First-principles data

crystal; symmetry; theory; result
Ba3Pd2; #167; r²SCAN; "mean Bader effective charge Q_B of Ba 1.04 e; mean Bader effective charge Q_B of Pd -1.55 e"
RbLiZn2O3; #136; r²SCAN; "mean Bader effective charge Q_B of Rb 0.82 e; mean Bader effective charge Q_B of Li 0.88 e; mean Bader effective charge Q_B of Zn 1.22 e; mean Bader effective charge Q_B of O -1.38 e"